Formula, System, Method, Remark, Result
interstitial O near the interface of amorphous HfO2 on amorphous InGaZnO4, "3.8 Å into the amorphous HfO2 from interface 1, bonded to 3 Hf at charge +2, bonded to 1 Ga + 2 Hf + 1 In at charge -2", HSE06, one site in one model; the defect moves or rebonds away from this site; this method missed its lab check, effective U for charge state 0 1.84 eV
SiO2 on the polar faces of GaN, O atom (bonded to 1 Si at 1.59 Å and 1 Ga at 1.79 Å with an angle of 129°; 3.7 Å from the defect's centre; 0.9 Å into the amorphous SiO2 from the interface at the Ga face (0001) of GaN) at an N vacancy with added F (charge 0; 0.2 Å into the GaN from the interface at the Ga face (0001) of GaN) in a stack, r2SCAN ΔSCF on HSE06 geometries, atoms' shifts narrowly missed their lab check; one small model of the interface, oxygen 1s binding energy minus its average over the interior of the amorphous SiO2 lacking the defect -1.50 eV
gaseous RuS, name: ruthenium monosulfide, G0W0@ωB97X-D3(BJ)//ωB97X-D3(BJ), not checked against measurements, "EB of occupied level 7 (numbered from the HOMO, degenerate levels grouped) 10.4 eV; EB of occupied level 8 (numbered from the HOMO, degenerate levels grouped) 11.4 eV; EB of occupied level 9 (numbered from the HOMO, degenerate levels grouped) 11.8 eV; EB of occupied level 10 (numbered from the HOMO, degenerate levels grouped) 19.2 eV; EB of occupied level 11 (numbered from the HOMO, degenerate levels grouped) 20.5 eV"
an adatom of Ca on free-standing monolayer 2H-WS2, -, r2SCAN+rVV10 with spin–orbit coupling, such values missed their lab check, transition level ε(2+/+) measured from the VBM 0.20 eV; transition level ε(2+/+) measured down from the CBM 1.51 eV; absolute (+2/+1) transition level (vacuum level = 0) -5.52 eV